Computed values

AsGa, V_As-Be_Ga complex, charge +1, spin 1/2, about Cs symmetry, nucleus: Ga with 3 As at 2.45 to 2.46 Å, with the most spin
functional: DD-PBE0 on HSE06 geometries
remark: this charge is never the stable one
net spin within the atom's Voronoi cell: 0.373 electrons

bare Au(100) following chlorine adsorption, 8.9 × 10¹⁴ cm⁻² Cl added, 1.34 nm² slab cell
functional: r2SCAN+rVV10
remark: a rebuilt layer, which a real surface needn't reach
mean Bader charge before modification of surface Au bonded to 1 Cl of the added atoms: -0.05 e
mean QTAIM (Bader) atomic charge of surface Au in the modified surface, 1 added Cl attached: 0.18 e
average backbond length to Au before the modification for surface Au bound to 1 of the added Cl (intact backbonds only): 2.891 Å
mean interatomic distance along intact Au–Au back bonds in the modified surface, for surface Au binding 1 added Cl: 2.903 Å

amorphous In-Ga-Zn oxide (In:Ga:Zn = 1:1:2), Ga atom (bonded to 4 O and 1 H; to 4 O without the defect; 1.74 Å from the defect) at interstitial H (charge -1; as H on metal; nearest metals Zn at 1.7 Å, Ga at 1.7 Å, Zn at 2.6 Å, Ga at 3.2 Å and In at 3.3 Å)
functional: HSE06 on r2SCAN geometries
remark: such values missed their lab check; a learned potential made the glass; usually not the lowest form at this charge; includes a lasting rearrangement of the glass
⁷¹Ga QCC (C_Q): 22.1 MHz

one Ne atom on free-standing graphene with a four-atom hole (one C and its three neighbours)
functional: HSE06-D3(BJ) on r2SCAN+rVV10 geometries
remark: r2SCAN+rVV10 missed its lab check on the few such cases measured; partly strain, at r2SCAN+rVV10's lattice constant
ΔETS for permeation (vs. free gas): 1.58 eV
permeation barrier from the physisorbed state: 1.60 eV

vacuum-separated Hf0.5Zr0.5O2 (100) slab containing 6 cation planes and constructed from the antipolar orthorhombic structure (space group Pbca), indexing cell 10.0 × 5.2 × 5.1 Å, alternate-plane Hf/Zr order, substitution per face: 1 NH for O per 27 Å²
functional: r2SCAN+rVV10
remark: not checked against measurements; the bare film is only metastable
ΔE_rxn of the bare slab with NH3, evolving H2O, per O exchanged for NH (negative if exothermic): 1.184 eV

monoclinic HfO2 (space group P21/c), In on Hf's site next to Ta on Hf's site, in its lowest form at each charge
functional: HSEsol
remark: not checked against measurements
defect relaxation volume in charge state +1 at EF = E_VBM: -1.0 Å3
Ω_rel for q = +1 with EF at the conduction-band minimum: 0.9 Å3

Se vacancy with added 2 H near the interface of amorphous Al2O3 on monolayer WSe2, 1.6 Å from interface 1, on the WSe2 monolayer side
functional: r2SCAN+rVV10
remark: one site in one model; includes a wider rearrangement of the stack; not checked against measurements
passivation reaction energy (negative if exothermic) exchanging atoms with H2 molecules at a Fermi level at mid-gap of monolayer WSe2: -0.74 eV

w-GaN with Ca at 18.8% of the metal sites and charge-balancing vacancies at 6.25% of the N sites, σ = 0, single SQS configuration, Ga39Ca9N45
functional: DFT-HSE06
remark: not checked against measurements
basal-plane static dielectric constant at fixed strain: 10.58
εzz (static, z ∥ c) at constant strain: 11.66